Calculated properties

We ran r2SCAN on monoclinic ZnWO4 [P2/c] and found that its density ρ is 7.91 g/cc, its signed distance to the hull of all other phases (positive above) is -54 meV atom⁻¹ and its cohesive energy is 5.61 eV per atom. In the lab, ZnWO4 (P2/c) shows a density of 7.872 g/cm³ (wolframite, 298 K, X-ray diffraction). We ran r2SCAN on marcasite FeS2 [Pnnm] and found that its density ρ is 4.93 g/cc, its signed distance to the hull of all other phases (positive above) is -94 meV atom⁻¹ and its cohesive energy is 4.04 eV per atom. As measured, it has a density of 4.87 g/cm³ (orthorhombic) and a cohesive energy of 3.92 eV per atom (marcasite). We ran PBEsol on hexagonal Hf5CuSn3 [P63/mcm] and found that its density ρ is 12.16 g/cc, its signed distance to the hull of all other phases (positive above) is -13 meV atom⁻¹ and its N(EF) is 0.77 per eV per atom. When rhombohedral ordered Cd0.8Zn0.2S [R3m] is calculated with r2SCAN+rVV10, the density ρ is 4.70 g/cc, the signed distance to the hull of all other phases (positive above) is 24 meV atom⁻¹ and the cohesive energy is 3.04 eV per atom.